* (100)-oriented Au4Pt5 surface (space group I4/mmm, #139), 8.5 Å thick film: vdW-DF3-opt2 density of states within about 0.2 eV of the Fermi level 1.203 states/eV per atom
* (100)-oriented InPd2Ti2 surface (space group P4/mbm, #127), 11.0 Å thick film: DFT-HSE06 (remark: doubtful: it includes the strain energy of another functional's geometry) surface energy 1.9 J/m²